With r²SCAN, we obtain for grain-boundary Mo in bcc W, S3 (112)[11̄0] symmetric tilt boundary (substituting for W 1.4 Å from the boundary plane, one solute atom per 0.74 nm²) (remark: this method missed its lab check) a segregation energy relative to a substitutional site in bulk W (negative = favorable segregation) of -0.05 eV.